Calculated properties

With r²SCAN, we obtain for Cd3S2SeTe3Zn3 (Pm) a direction-averaged hole mass mh (harmonic mean) of 0.273 mₑ and an energy relative to the composition-weighted average of Cd3Zn3S2Se4 and Cd3Zn3S2Te4 in their Pm forms of -2.006 meV/atom.

Calculations on a (1 0 0)-oriented surface of Ga4InP4Sb (Imm2) (4.0-Å-thick slab) with GGA-PBEsol yield an electron affinity χ of 3.91 eV.

Calculations on Ag2Pd (Pnma) with EAM (force field) yield a cell volume per atom of 16.5 Å^3/atom.

With vdW-DF2, we obtain for the (11-20) surface of In3AlN3P (P3m1) (7.1 Å film) a computed smallest direct gap of 0.569 eV.